Calculated properties

We ran HSE06+SOC on electrons in BaCu2SnS4 (space group C2) and found that its maximum S²σ/τ at room temperature is 2.5 ×10¹⁰ W/(m K² s), its maximum S²σ/τ at 600 K is 6.2 ×10¹⁰ W/(m K² s) and its maximum S²σ/τ at 900 K is 10 ×10¹⁰ W/(m K² s).
We ran r2SCAN+SOC on CB electrons in CuYSrTe3 (space group Cmcm, No. 63) (remark: The undoped crystal's own electrons and holes change the coefficient by 10 μV/K or more up to 10¹⁹ per cm³ at 900 K, and the second set's often at heavier doping and lower temperature too. Those values hang on the gap, and on giving electrons and holes the same relaxation time. r2SCAN usually makes a gap too narrow. HSE06 gives these bands a gap of 0.97 eV) and found that its maximum S²σ/τ at room temperature is 4.0 ×10¹⁰ W/(m K² s), its maximum S²σ/τ at 600 K is 11 ×10¹⁰ W/(m K² s) and its maximum S²σ/τ at 900 K is 19 ×10¹⁰ W/(m K² s).
When CB electrons in AlGa2InS6 (space group C2/c, No. 15) is calculated with r2SCAN+SOC, the maximum S²σ/τ at room temperature is 7.7 ×10¹⁰ W/(m K² s), the maximum S²σ/τ at 600 K is 24 ×10¹⁰ W/(m K² s) and the maximum S²σ/τ at 900 K is 38 ×10¹⁰ W/(m K² s).
We ran HSE06+SOC on CB electrons in LaOS (space group Cmce, No. 64) and found that its maximum S²σ/τ at room temperature is 59 ×10¹⁰ W/(m K² s), its maximum S²σ/τ at 600 K is 110 ×10¹⁰ W/(m K² s) and its maximum S²σ/τ at 900 K is 130 ×10¹⁰ W/(m K² s).
We ran r2SCAN+SOC on holes in scandium aluminate (space group P21/m, No. 11) and found that its maximum S²σ/τ at room temperature is 27 ×10¹⁰ W/(m K² s), its maximum S²σ/τ at 600 K is 42 ×10¹⁰ W/(m K² s) and its maximum S²σ/τ at 900 K is 45 ×10¹⁰ W/(m K² s).
When holes in GaCoFeTi (space group F-43m, No. 216) is calculated with r2SCAN+SOC (remark: The undoped crystal's own electrons and holes change the coefficient by 10 μV/K or more up to 10¹⁹ per cm³ at 300 K, up to 10²⁰ at 600 K and up to 10²⁰ at 900 K, and the second set's often at heavier doping and lower temperature too. Those values hang on the gap, and on giving electrons and holes the same relaxation time. HSE06 gives these bands a gap of 1.01 eV), the maximum S²σ/τ at room temperature is 8.1 ×10¹⁰ W/(m K² s), the maximum S²σ/τ at 600 K is 17 ×10¹⁰ W/(m K² s) and the maximum S²σ/τ at 900 K is 24 ×10¹⁰ W/(m K² s).
We ran r2SCAN+SOC on CB electrons in SnCdAg2Te3S (space group Cm, No. 8) (remark: The undoped crystal's own electrons and holes change the coefficient by 10 μV/K or more up to 10¹⁸ per cm³ at 600 K and up to 10¹⁹ at 900 K, and the second set's often at heavier doping and lower temperature too. Those values hang on the gap, and on giving electrons and holes the same relaxation time. r2SCAN usually makes a gap too narrow. HSE06 gives these bands a gap of 0.57 eV) and found that its largest ratio of power factor to scattering time at room temperature with a thermopower of at least 100 μV/K in magnitude is 0.97 ×10¹⁰ W/(m K² s) and its largest ratio of power factor to scattering time at 600 K with a thermopower of at least 100 μV/K in magnitude is 8.3 ×10¹⁰ W/(m K² s).
When holes in pyrochlore lanthanum dititanate is calculated with r2SCAN+SOC, the maximum S²σ/τ at room temperature is 29 ×10¹⁰ W/(m K² s), the maximum S²σ/τ at 600 K is 40 ×10¹⁰ W/(m K² s) and the maximum S²σ/τ at 900 K is 39 ×10¹⁰ W/(m K² s).
When holes in C4H6AgN3O3S (space group P-1, No. 2) is calculated with HSE06+SOC (remark: The holes are so heavy that they may hop rather than move in bands, which the calculation assumes), the maximum S²σ/τ at room temperature is 6.6 ×10¹⁰ W/(m K² s), the maximum S²σ/τ at 600 K is 7.3 ×10¹⁰ W/(m K² s) and the maximum S²σ/τ at 900 K is 6.5 ×10¹⁰ W/(m K² s).
When CB electrons in ordered BeTe0.6Se0.4 (space group I-4m2, No. 119) is calculated with r2SCAN+SOC, the largest ratio of power factor to scattering time at room temperature with a thermopower of at least 100 μV/K in magnitude is 6.0 ×10¹⁰ W/(m K² s).
When electrons in GeAsSe (space group C2/m) is calculated with HSE06+SOC, the maximum S²σ/τ at room temperature is 19 ×10¹⁰ W/(m K² s), the maximum S²σ/τ at 600 K is 49 ×10¹⁰ W/(m K² s) and the maximum S²σ/τ at 900 K is 78 ×10¹⁰ W/(m K² s).
When CB electrons in zinc rhodium oxide (space group Fd-3m, No. 227) is calculated with HSE06+SOC, the maximum S²σ/τ at room temperature is 18 ×10¹⁰ W/(m K² s), the maximum S²σ/τ at 600 K is 50 ×10¹⁰ W/(m K² s) and the maximum S²σ/τ at 900 K is 83 ×10¹⁰ W/(m K² s).
When CB electrons in Ag2BaGeSeS3 (space group P1, No. 1) is calculated with r2SCAN+SOC (remark: The undoped crystal's own electrons and holes change the coefficient by 10 μV/K or more up to 10¹⁸ per cm³ at 900 K, and the second set's often at heavier doping and lower temperature too. Those values hang on the gap, and on giving electrons and holes the same relaxation time. r2SCAN usually makes a gap too narrow. HSE06 gives these bands a gap of 1.46 eV), the maximum S²σ/τ at room temperature is 4.9 ×10¹⁰ W/(m K² s), the maximum S²σ/τ at 600 K is 14 ×10¹⁰ W/(m K² s) and the maximum S²σ/τ at 900 K is 25 ×10¹⁰ W/(m K² s).
We ran r2SCAN+SOC on electrons in Ca2InVO6 (space group P21/c) and found that its maximum S²σ/τ at room temperature is 9.8 ×10¹⁰ W/(m K² s), its maximum S²σ/τ at 600 K is 15 ×10¹⁰ W/(m K² s) and its maximum S²σ/τ at 900 K is 15 ×10¹⁰ W/(m K² s).
When CB electrons in rock salt scandium antimonide (space group Fm-3m, No. 225) is calculated with r2SCAN+SOC (remark: The undoped crystal's own electrons and holes change the coefficient by 10 μV/K or more up to 10²¹ per cm³ at 300 K, up to 10²¹ at 600 K and up to 10²¹ at 900 K, and the second set's often at heavier doping and lower temperature too. Those values hang on the overlap, and on giving electrons and holes the same relaxation time. r2SCAN can close a real gap. HSE06 gives these bands no gap), the maximum S²σ/τ at room temperature is 0.81 ×10¹⁰ W/(m K² s), the maximum S²σ/τ at 600 K is 3.1 ×10¹⁰ W/(m K² s) and the maximum S²σ/τ at 900 K is 6.7 ×10¹⁰ W/(m K² s).
We ran r2SCAN+SOC on CB electrons in tantalum oxyphosphate (space group Pnma, No. 62) and found that its maximum S²σ/τ at room temperature is 23 ×10¹⁰ W/(m K² s), its maximum S²σ/τ at 600 K is 36 ×10¹⁰ W/(m K² s) and its maximum S²σ/τ at 900 K is 41 ×10¹⁰ W/(m K² s).
We ran HSE06+SOC on holes in V2CaSr2O8 (space group R-3m, No. 166) and found that its maximum S²σ/τ at room temperature is 23 ×10¹⁰ W/(m K² s), its maximum S²σ/τ at 600 K is 40 ×10¹⁰ W/(m K² s) and its maximum S²σ/τ at 900 K is 44 ×10¹⁰ W/(m K² s).
We ran r2SCAN+SOC on holes in PbPdF4 (space group I4/mcm) (remark: The undoped crystal's own electrons and holes change the coefficient by 10 μV/K or more up to 10¹⁹ per cm³ at 900 K, and the second set's often at heavier doping and lower temperature too. Those values, of which some even have their sign reversed, hang on the gap, and on giving electrons and holes the same relaxation time. r2SCAN usually makes a gap too narrow. HSE06 gives these bands a gap of 2.87 eV; The holes are so heavy that they may hop rather than move in bands, which the calculation assumes) and found that its maximum S²σ/τ at room temperature is 6.8 ×10¹⁰ W/(m K² s), its maximum S²σ/τ at 600 K is 8.1 ×10¹⁰ W/(m K² s) and its maximum S²σ/τ at 900 K is 7.8 ×10¹⁰ W/(m K² s).
We ran HSE06+SOC on CB electrons in InY3O6 (space group R-3, No. 148) and found that its maximum S²σ/τ at room temperature is 2.8 ×10¹⁰ W/(m K² s), its maximum S²σ/τ at 600 K is 7.6 ×10¹⁰ W/(m K² s) and its maximum S²σ/τ at 900 K is 13 ×10¹⁰ W/(m K² s).
We ran r2SCAN+SOC on holes in BiZnBa2P (space group P21/m, No. 11) (remark: The undoped crystal's own electrons and holes change the coefficient by 10 μV/K or more up to 10¹⁸ per cm³ at 600 K and up to 10¹⁹ at 900 K, and the second set's often at heavier doping and lower temperature too. Those values hang on the gap, and on giving electrons and holes the same relaxation time. r2SCAN usually makes a gap too narrow. HSE06 gives these bands a gap of 0.64 eV) and found that its maximum S²σ/τ at room temperature is 3.8 ×10¹⁰ W/(m K² s), its maximum S²σ/τ at 600 K is 11 ×10¹⁰ W/(m K² s) and its maximum S²σ/τ at 900 K is 17 ×10¹⁰ W/(m K² s).
We ran HSE06+SOC on CB electrons in AgYOTe (space group P4/nmm, No. 129) and found that its maximum S²σ/τ at room temperature is 23 ×10¹⁰ W/(m K² s), its maximum S²σ/τ at 600 K is 64 ×10¹⁰ W/(m K² s) and its maximum S²σ/τ at 900 K is 94 ×10¹⁰ W/(m K² s).
When holes in cubic antiperovskite Ca3GeO (space group Pm-3m, No. 221) is calculated with HSE06+SOC, the largest ratio of power factor to scattering time at room temperature with a thermopower of at least 100 μV/K in magnitude is 4.0 ×10¹⁰ W/(m K² s) and the largest ratio of power factor to scattering time at 600 K with a thermopower of at least 100 μV/K in magnitude is 18 ×10¹⁰ W/(m K² s).
When electrons in InAlSb2 (space group R3m) is calculated with r2SCAN+SOC (remark: The undoped crystal's own electrons and holes change the coefficient by 10 μV/K or more up to 10¹⁸ per cm³ at 900 K, and the second set's often at heavier doping and lower temperature too. Those values hang on the gap, and on giving electrons and holes the same relaxation time. r2SCAN usually makes a gap too narrow. HSE06 gives these bands a gap of 0.91 eV), the largest ratio of power factor to scattering time at room temperature with a thermopower of at least 100 μV/K in magnitude is 9.2 ×10¹⁰ W/(m K² s) and the largest ratio of power factor to scattering time at 600 K with a thermopower of at least 100 μV/K in magnitude is 35 ×10¹⁰ W/(m K² s).
We ran r2SCAN+SOC on electrons in rhombohedral Bi (space group R-3m) (remark: The undoped crystal's own electrons and holes change the coefficient by 10 μV/K or more up to 10¹⁹ per cm³ at 300 K, up to 10¹⁹ at 600 K and up to 10²⁰ at 900 K, and the second set's often at heavier doping and lower temperature too. Those values hang on the overlap, and on giving electrons and holes the same relaxation time. r2SCAN can close a real gap. HSE06 gives these bands no gap) and found that its maximum S²σ/τ at room temperature is 20 ×10¹⁰ W/(m K² s), its maximum S²σ/τ at 600 K is 93 ×10¹⁰ W/(m K² s) and its maximum S²σ/τ at 900 K is 190 ×10¹⁰ W/(m K² s).
When CB electrons in HgMgSi2As4 (space group I-4, No. 82) is calculated with r2SCAN+SOC, the largest ratio of power factor to scattering time at room temperature with a thermopower of at least 100 μV/K in magnitude is 3.2 ×10¹⁰ W/(m K² s), the largest ratio of power factor to scattering time at 600 K with a thermopower of at least 100 μV/K in magnitude is 14 ×10¹⁰ W/(m K² s) and the largest ratio of power factor to scattering time at 900 K with a thermopower of at least 100 μV/K in magnitude is 32 ×10¹⁰ W/(m K² s).
When holes in Rb6OBr4 (space group R-3c) is calculated with HSE06+SOC (remark: The holes are so heavy that they may hop rather than move in bands, which the calculation assumes), the maximum S²σ/τ at room temperature is 1.1 ×10¹⁰ W/(m K² s), the maximum S²σ/τ at 600 K is 0.68 ×10¹⁰ W/(m K² s) and the maximum S²σ/τ at 900 K is 0.47 ×10¹⁰ W/(m K² s).
We ran HSE06+SOC on holes in IrTaSi (space group Pnma, No. 62) and found that its maximum S²σ/τ at room temperature is 0.0024 ×10¹⁰ W/(m K² s), its maximum S²σ/τ at 600 K is 0.0043 ×10¹⁰ W/(m K² s) and its maximum S²σ/τ at 900 K is 0.013 ×10¹⁰ W/(m K² s).
When holes in GaMgAgTe3 (space group Cm, No. 8) is calculated with HSE06+SOC, the maximum S²σ/τ at room temperature is 9.7 ×10¹⁰ W/(m K² s), the maximum S²σ/τ at 600 K is 21 ×10¹⁰ W/(m K² s) and the maximum S²σ/τ at 900 K is 30 ×10¹⁰ W/(m K² s).
We ran HSE06+SOC on holes in cadmium germanium nitride (space group I-42d, No. 122) and found that its maximum S²σ/τ at room temperature is 44 ×10¹⁰ W/(m K² s), its maximum S²σ/τ at 600 K is 72 ×10¹⁰ W/(m K² s) and its maximum S²σ/τ at 900 K is 80 ×10¹⁰ W/(m K² s).
We ran r2SCAN+SOC on CB electrons in Sn4SrTe5 (space group Immm, No. 71) (remark: The undoped crystal's own electrons and holes change the coefficient by 10 μV/K or more up to 10¹⁸ per cm³ at 600 K and up to 10¹⁹ at 900 K, and the second set's often at heavier doping and lower temperature too. Those values hang on the gap, and on giving electrons and holes the same relaxation time. r2SCAN usually makes a gap too narrow. HSE06 gives these bands a gap of 0.48 eV) and found that its maximum S²σ/τ at room temperature is 15 ×10¹⁰ W/(m K² s), its maximum S²σ/τ at 600 K is 60 ×10¹⁰ W/(m K² s) and its maximum S²σ/τ at 900 K is 120 ×10¹⁰ W/(m K² s).
We ran r2SCAN+SOC on holes in BaNa2Si2O6 (space group P21, No. 4) and found that its maximum S²σ/τ at room temperature is 7.9 ×10¹⁰ W/(m K² s), its maximum S²σ/τ at 600 K is 9.4 ×10¹⁰ W/(m K² s) and its maximum S²σ/τ at 900 K is 11 ×10¹⁰ W/(m K² s).
When holes in ordered In0.5Al0.5O (space group R-3m, No. 166) is calculated with HSE06+SOC, the maximum S²σ/τ at room temperature is 17 ×10¹⁰ W/(m K² s), the maximum S²σ/τ at 600 K is 31 ×10¹⁰ W/(m K² s) and the maximum S²σ/τ at 900 K is 39 ×10¹⁰ W/(m K² s).